{"formula": "m-O2Zr", "case": "Al_Zr–V_O center, charge +2, spin 1/2, on the O site with 3 Zr at a mean 2.09 Å, about C1 symmetry, nucleus: Al with 5 O at 1.85 to 1.91 Å, part of the defect, 1.86 Å from the atom with the most spin", "xc": "PBEsol on HSE06 geometries", "quadrupole coupling eQVzz/h of ²⁷Al [MHz]": 5.66, "net spin on the atom (in its Voronoi cell) [electrons]": -0.007}
{"formula": "α-Al2O3", "sg": "R-3c, #167", "case": "Ta_Al, charge 0, spin 1, about C3 symmetry, nucleus: Al with 6 O at 1.81 to 1.99 Å, 3.25 Å from the atom with the most spin, mean of 3 alike", "xc": "PBEsol on HSE06 geometries", "quadrupole coupling eQVzz/h of ²⁷Al [MHz]": -3.43, "net spin on the atom (in its Voronoi cell) [electrons]": 0.008}
{"formula": "monoclinic HfO2", "case": "Al_Hf–Ta_Hf center, charge -1, spin 1/2, about C1 symmetry, nucleus: Al with 6 O at 1.85 to 2.10 Å, part of the defect, 3.76 Å from the atom with the most spin", "xc": "PBEsol on HSE06 geometries", "quadrupole coupling eQVzz/h of ²⁷Al [MHz]": -2.82, "net spin on the atom (in its Voronoi cell) [electrons]": 0.001}
{"formula": "wurtzite AlN", "sg": "P63mc", "case": "Ge on Al's site next to a vacancy of N, charge -3, spin 1/2, about Cs symmetry, nucleus: Al with 4 N at 1.81 to 1.94 Å, 3.27 Å from the atom with the most spin, mean of 2 alike", "xc": "HSE", "quadrupole coupling eQVzz/h of ²⁷Al [MHz]": -10.0, "field-gradient asymmetry η": 0.22, "net spin on the atom (in its Voronoi cell) [electrons]": -0.001, "net p spin on the atom (in its PAW sphere) [electrons]": -0.001}